Nb2NiPt (P4/mmm)
functional: HSE06
elastic stiffness c33: 393.9 GPa
elastic stiffness c44: 137.9 GPa
ν_VRH: 0.327

Ag2KRbSe2 (P4mm)
functional: PBEsol+D3(BJ)-ATM
elastic stiffness c33: 56.73 GPa
elastic stiffness c44: 9.62 GPa
ν_VRH: 0.322
polycrystalline longitudinal sound velocity: 3.171 km/s
polycrystalline shear wave velocity: 1.625 km/s
ΘD (elastic): 186.4 K

N3Ti2Y (I4/mmm)
functional: HSE06
elastic stiffness c33: 409.9 GPa
elastic stiffness c44: 162.3 GPa
ν_VRH: 0.211
polycrystalline longitudinal sound velocity: 8.831 km/s
polycrystalline shear wave velocity: 5.345 km/s
ΘD (elastic): 788.5 K

Ca3Cu2Ga (P4/mmm)
functional: r2SCAN
elastic stiffness c33: 69.95 GPa
elastic stiffness c44: 28.18 GPa
ν_VRH: 0.259
polycrystalline longitudinal sound velocity: 4.366 km/s
polycrystalline shear wave velocity: 2.489 km/s
ΘD (elastic): 290.6 K

Ag2CuSbTe4 (I-42m)
functional: LDA
elastic stiffness c33: 64.26 GPa
elastic stiffness c44: 18.97 GPa
ν_VRH: 0.404
polycrystalline longitudinal sound velocity: 3.317 km/s
polycrystalline shear wave velocity: 1.334 km/s
ΘD (elastic): 144.6 K

HfNSc (P-6m2)
functional: HSE06
elastic stiffness c33: 254.9 GPa
elastic stiffness c44: 57.83 GPa
ν_VRH: 0.231
polycrystalline longitudinal sound velocity: 5.522 km/s
polycrystalline shear wave velocity: 3.266 km/s
ΘD (elastic): 432.4 K

Cs2LiRhF6 (P-3m1)
functional: optB88-vdW
elastic stiffness c33: 77.71 GPa
elastic stiffness c44: 9.08 GPa
ν_VRH: 0.316
polycrystalline longitudinal sound velocity: 3.339 km/s
polycrystalline shear wave velocity: 1.734 km/s
ΘD (elastic): 224.7 K

Ba2KOSb (P4/mmm)
functional: PBEsol
elastic stiffness c33: 79.02 GPa
elastic stiffness c44: 24.97 GPa
ν_VRH: 0.225
polycrystalline longitudinal sound velocity: 3.929 km/s
polycrystalline shear wave velocity: 2.339 km/s
ΘD (elastic): 248.7 K

Ag2Si (R-3m)
functional: HSE06
elastic stiffness c33: 150.4 GPa
elastic stiffness c44: 22.66 GPa
ν_VRH: 0.339
polycrystalline longitudinal sound velocity: 4.075 km/s
polycrystalline shear wave velocity: 2.012 km/s
ΘD (elastic): 258.5 K

C4NbTi3 (R-3m)
functional: PBEsol
elastic stiffness c33: 518.8 GPa
elastic stiffness c44: 212.5 GPa
ν_VRH: 0.207
polycrystalline longitudinal sound velocity: 9.755 km/s
polycrystalline shear wave velocity: 5.927 km/s
ΘD (elastic): 899.2 K

In3Zr4 (P6/mmm)
functional: HSE06
elastic stiffness c33: 200.6 GPa
elastic stiffness c44: 74.40 GPa
ν_VRH: 0.202
polycrystalline longitudinal sound velocity: 5.231 km/s
polycrystalline shear wave velocity: 3.195 km/s
ΘD (elastic): 374.6 K

WTaTiC3 (P-6)
functional: PBEsol
elastic stiffness c33: 760.4 GPa
elastic stiffness c44: 94.56 GPa
ν_VRH: 0.299
polycrystalline longitudinal sound velocity: 6.452 km/s
polycrystalline shear wave velocity: 3.454 km/s
ΘD (elastic): 520.9 K

BeCdSe2 (I-42d)
functional: PBEsol
elastic stiffness c33: 79.51 GPa
elastic stiffness c44: 38.07 GPa
ν_VRH: 0.303
polycrystalline longitudinal sound velocity: 4.382 km/s
polycrystalline shear wave velocity: 2.328 km/s
ΘD (elastic): 277.8 K

MgPb3S3Se (R3m)
functional: PBEsol
elastic stiffness c33: 95.53 GPa
elastic stiffness c44: 45.32 GPa
ν_VRH: 0.288
polycrystalline longitudinal sound velocity: 3.819 km/s
polycrystalline shear wave velocity: 2.085 km/s
ΘD (elastic): 239.1 K

NbNi2Si2 (I4/mmm)
functional: r2SCAN
elastic stiffness c33: 338.7 GPa
elastic stiffness c44: 93.62 GPa
ν_VRH: 0.308
polycrystalline longitudinal sound velocity: 6.910 km/s
polycrystalline shear wave velocity: 3.640 km/s
ΘD (elastic): 518.7 K

Al2MgSe4 (P-42m)
functional: LDA
elastic stiffness c33: 56.22 GPa
elastic stiffness c44: 24.05 GPa
ν_VRH: 0.301
polycrystalline longitudinal sound velocity: 4.290 km/s
polycrystalline shear wave velocity: 2.289 km/s
ΘD (elastic): 264.0 K

AlC2Nb4Zn (P-6m2)
functional: PBEsol
elastic stiffness c33: 267.7 GPa
elastic stiffness c44: 107.1 GPa
ν_VRH: 0.251
polycrystalline longitudinal sound velocity: 6.696 km/s
polycrystalline shear wave velocity: 3.860 km/s
ΘD (elastic): 525.3 K

Cd2GeSe4 (I-4)
functional: PBEsol
elastic stiffness c33: 41.18 GPa
elastic stiffness c44: 20.89 GPa
ν_VRH: 0.284
polycrystalline longitudinal sound velocity: 3.213 km/s
polycrystalline shear wave velocity: 1.765 km/s
ΘD (elastic): 197.8 K

HfSe2Te2Zr (P-3m1)
functional: optB88-vdW
elastic stiffness c33: 38.90 GPa
elastic stiffness c44: 11.08 GPa
ν_VRH: 0.235

BeCd3Te4 (I-42m)
functional: r2SCAN
elastic stiffness c33: 59.78 GPa
elastic stiffness c44: 24.57 GPa
ν_VRH: 0.319
polycrystalline longitudinal sound velocity: 3.510 km/s
polycrystalline shear wave velocity: 1.810 km/s
ΘD (elastic): 190.9 K

AgBa2CuP2 (P-6m2)
functional: PBEsol
elastic stiffness c33: 86.59 GPa
elastic stiffness c44: 35.64 GPa
ν_VRH: 0.265
polycrystalline longitudinal sound velocity: 4.297 km/s
polycrystalline shear wave velocity: 2.429 km/s
ΘD (elastic): 279.4 K

GeSiZr4 (I422)
functional: PBEsol
elastic stiffness c33: 244.1 GPa
elastic stiffness c44: 113.3 GPa
ħω_p (directional average): 3.557 eV
ħω_p,ab: 2.880 eV
c-axis unscreened plasma energy: 4.624 eV
bulk resistivity × MFP, directional mean: 18.68 10⁻¹⁶ Ω m²

C3GeSi3Sn (R3m)
functional: PBEsol
elastic stiffness c33: 329.1 GPa
elastic stiffness c44: 55.04 GPa
ν_VRH: 0.275
hardness (Vickers, empirical estimate): 11.29 GPa
polycrystalline longitudinal sound velocity: 7.176 km/s
polycrystalline shear wave velocity: 4.001 km/s

KSb3Zn4 (P4/mmm)
functional: HSE06
elastic stiffness c33: 39.20 GPa
elastic stiffness c44: 3.92 GPa
ν_VRH: 0.358
polycrystalline longitudinal sound velocity: 2.728 km/s
polycrystalline shear wave velocity: 1.282 km/s
ΘD (elastic): 143.4 K